First-principles data

Sn5SrSe6 (C2/m) was studied in r2SCAN+rVV10, where its average Bader volume per Sr atom equals 19.1 Å^3, its average Bader volume per Sn atom equals 24.0 Å^3 and its average Bader volume per Se atom equals 32.1 Å^3. TcRbHCl6 (P1) was studied in r2SCAN+rVV10, where its max. atomic-sphere spin moment ms equals 1.98 μB.